Calculated properties

Formula; Case; Method; Remark; Bader charge of P (ground state) [e]
clean (110) surface of InP; "surface P atom (bonded to In, and to F and Cl of the adsorbate; 1.8 Å above the adsorbate-free surface's top heavy atom) beside reacted ClF3 (split into Cl (on In and P), 2 × F (on In) and F (on P)), surface coverage 0.68 nm⁻²"; r2SCAN on r2SCAN+rVV10 geometries; other products may be lower; 1.01